DFT results

According to DFT (r2SCAN), orthorhombic Sr2Ni2Si5Ge (Amm2) (at a pressure of 6 GPa) has a volume of 16.4 Å³/atom.
At the vdW-DF-cx level, rhombohedral Sr2Ir3Ag (R-3m) shows a volume of 19.5 Å³/atom.
At the PET-OMAD-S (machine-learned potential) level, BaCaMgAu2 (I-4m2) shows a volume of 27.2 Å³/atom.
According to DFT-PBEsol, orthorhombic CaInCl3 (Cmcm) has a volume of 27.3 Å³/atom.